DFT results

* GaBP$_{2}$ (11$\bar{2}$0) (P3m1, no. 156), d$_{slab}$ = 5.3 Å: WC (remark: doubtful: it includes the strain energy of another functional's geometry) γ$_{surf}$ 0.81 J/m^2
* HfTiGe$_{2}$Si$_{2}$ (110) (F222, no. 22), d$_{slab}$ = 4.4 Å: PBE γ$_{surf}$ 1.16 J/m^2